Computed values

Rh2MnIn (P4/mmm) by r2SCAN -> volume-normalised absorption cross-section of a small spherical particle in water over 400–700 nm 15 μm²/μm³, volume-normalised absorption cross-section of a small spherical particle in water over 700–1350 nm 6.3 μm²/μm³
LaAm3N4 (No. 65) by r2SCAN -> volume-normalised absorption cross-section of a small spherical particle in water over 400–700 nm 15 μm²/μm³, volume-normalised absorption cross-section of a small spherical particle in water over 700–1350 nm 12 μm²/μm³
Ca2MgPd2 (C2/c) by r2SCAN -> volume-normalised absorption cross-section of a small spherical particle in water over 400–700 nm 35 μm²/μm³, volume-normalised absorption cross-section of a small spherical particle in water over 700–1350 nm 5.6 μm²/μm³
HfRh4Zn3 (R-3m) by r2SCAN -> volume-normalised absorption cross-section of a small spherical particle in water over 400–700 nm 14 μm²/μm³, volume-normalised absorption cross-section of a small spherical particle in water over 700–1350 nm 6.3 μm²/μm³
NbGe (No. 19) by r2SCAN -> volume-normalised absorption cross-section of a small spherical particle in water over 400–700 nm 12 μm²/μm³, volume-normalised absorption cross-section of a small spherical particle in water over 700–1350 nm 4.0 μm²/μm³
LaMg7Cu5 (No. 44) by r2SCAN -> volume-normalised absorption cross-section of a small spherical particle in water over 400–700 nm 22 μm²/μm³, volume-normalised absorption cross-section of a small spherical particle in water over 700–1350 nm 3.3 μm²/μm³
ZrTiBi (No. 63) by r2SCAN -> volume-normalised absorption cross-section of a small spherical particle in water over 400–700 nm 13 μm²/μm³, volume-normalised absorption cross-section of a small spherical particle in water over 700–1350 nm 4.8 μm²/μm³
SrCu2Ga2 (I4/mmm) by r2SCAN -> volume-normalised absorption cross-section of a small spherical particle in water over 400–700 nm 26 μm²/μm³, volume-normalised absorption cross-section of a small spherical particle in water over 700–1350 nm 3.3 μm²/μm³
Rh2GeSb (No. 26) by r2SCAN -> volume-normalised absorption cross-section of a small spherical particle in water over 400–700 nm 11 μm²/μm³, volume-normalised absorption cross-section of a small spherical particle in water over 700–1350 nm 3.2 μm²/μm³
In3Ga4 (No. 139) by r2SCAN -> volume-normalised absorption cross-section of a small spherical particle in water over 400–700 nm 2.5 μm²/μm³, volume-normalised absorption cross-section of a small spherical particle in water over 700–1350 nm 0.75 μm²/μm³
Mg3HfPd12 (No. 123) by r2SCAN -> volume-normalised absorption cross-section of a small spherical particle in water over 400–700 nm 14 μm²/μm³, volume-normalised absorption cross-section of a small spherical particle in water over 700–1350 nm 6.8 μm²/μm³
GdFeCoSi2 (No. 119) by r2SCAN -> volume-normalised absorption cross-section of a small spherical particle in water over 400–700 nm 16 μm²/μm³, volume-normalised absorption cross-section of a small spherical particle in water over 700–1350 nm 7.2 μm²/μm³
YCu3V4O12 (No. 12) by r²SCAN+U -> volume-normalised absorption cross-section of a small spherical particle in water over 400–700 nm 10 μm²/μm³, volume-normalised absorption cross-section of a small spherical particle in water over 700–1350 nm 7.5 μm²/μm³
CaEuPBr (No. 160) by r²SCAN+rVV10 -> volume-normalised absorption cross-section of a small spherical particle in water over 400–700 nm 6.6 μm²/μm³, volume-normalised absorption cross-section of a small spherical particle in water over 700–1350 nm 3.4 μm²/μm³
ordered Zr3In0.75Ga0.25 (No. 123) by r2SCAN -> volume-normalised absorption cross-section of a small spherical particle in water over 400–700 nm 15 μm²/μm³, volume-normalised absorption cross-section of a small spherical particle in water over 700–1350 nm 4.4 μm²/μm³
Pd12CuSn3 (No. 123) by r2SCAN -> volume-normalised absorption cross-section of a small spherical particle in water over 400–700 nm 15 μm²/μm³, volume-normalised absorption cross-section of a small spherical particle in water over 700–1350 nm 3.6 μm²/μm³
CaAg3Au2 (No. 12) by r2SCAN -> volume-normalised absorption cross-section of a small spherical particle in water over 400–700 nm 36 μm²/μm³, volume-normalised absorption cross-section of a small spherical particle in water over 700–1350 nm 3.2 μm²/μm³
Zr4Cu3As8 (P-4m2) by r2SCAN -> volume-normalised absorption cross-section of a small spherical particle in water over 400–700 nm 13 μm²/μm³, volume-normalised absorption cross-section of a small spherical particle in water over 700–1350 nm 4.0 μm²/μm³
Li3Cu4F12 (No. 204) by r2SCAN -> volume-normalised absorption cross-section of a small spherical particle in water over 400–700 nm 5.5 μm²/μm³, volume-normalised absorption cross-section of a small spherical particle in water over 700–1350 nm 28 μm²/μm³
Ca3Au3Sn2 (No. 63) by r2SCAN -> volume-normalised absorption cross-section of a small spherical particle in water over 400–700 nm 24 μm²/μm³, volume-normalised absorption cross-section of a small spherical particle in water over 700–1350 nm 6.8 μm²/μm³
CaCu4Sb2 (No. 166) by r2SCAN -> volume-normalised absorption cross-section of a small spherical particle in water over 400–700 nm 12 μm²/μm³, volume-normalised absorption cross-section of a small spherical particle in water over 700–1350 nm 5.3 μm²/μm³
Pd5Al2Ge (Pbam) by r2SCAN -> volume-normalised absorption cross-section of a small spherical particle in water over 400–700 nm 22 μm²/μm³, volume-normalised absorption cross-section of a small spherical particle in water over 700–1350 nm 6.1 μm²/μm³
MnTe2 (No. 166) by r²SCAN+rVV10 -> volume-normalised absorption cross-section of a small spherical particle in water over 400–700 nm 21 μm²/μm³, volume-normalised absorption cross-section of a small spherical particle in water over 700–1350 nm 8.5 μm²/μm³
SrZn2Sb2 (No. 38) by r²SCAN+rVV10 -> volume-normalised absorption cross-section of a small spherical particle in water over 400–700 nm 4.6 μm²/μm³, volume-normalised absorption cross-section of a small spherical particle in water over 700–1350 nm 0.73 μm²/μm³
TiPtCu (Cmcm) by r2SCAN -> volume-normalised absorption cross-section of a small spherical particle in water over 400–700 nm 9.9 μm²/μm³, volume-normalised absorption cross-section of a small spherical particle in water over 700–1350 nm 4.6 μm²/μm³
Cu2PdSi (No. 63) by r2SCAN -> volume-normalised absorption cross-section of a small spherical particle in water over 400–700 nm 19 μm²/μm³, volume-normalised absorption cross-section of a small spherical particle in water over 700–1350 nm 4.1 μm²/μm³
YSc2AuN (P4/mmm) by r2SCAN -> volume-normalised absorption cross-section of a small spherical particle in water over 400–700 nm 18 μm²/μm³, volume-normalised absorption cross-section of a small spherical particle in water over 700–1350 nm 7.4 μm²/μm³
ScNi4Ga (No. 65) by r2SCAN -> volume-normalised absorption cross-section of a small spherical particle in water over 400–700 nm 18 μm²/μm³, volume-normalised absorption cross-section of a small spherical particle in water over 700–1350 nm 4.5 μm²/μm³
LaYPd (No. 14) by r2SCAN -> volume-normalised absorption cross-section of a small spherical particle in water over 400–700 nm 24 μm²/μm³, volume-normalised absorption cross-section of a small spherical particle in water over 700–1350 nm 4.8 μm²/μm³
Ba2Mg6Zn3 (No. 189) by r2SCAN -> volume-normalised absorption cross-section of a small spherical particle in water over 400–700 nm 27 μm²/μm³, volume-normalised absorption cross-section of a small spherical particle in water over 700–1350 nm 3.3 μm²/μm³
Ba2Pt4Ga3Bi (No. 115) by r2SCAN -> volume-normalised absorption cross-section of a small spherical particle in water over 400–700 nm 26 μm²/μm³, volume-normalised absorption cross-section of a small spherical particle in water over 700–1350 nm 4.8 μm²/μm³
ScPt2Ge (No. 63) by r2SCAN -> volume-normalised absorption cross-section of a small spherical particle in water over 400–700 nm 11 μm²/μm³, volume-normalised absorption cross-section of a small spherical particle in water over 700–1350 nm 5.2 μm²/μm³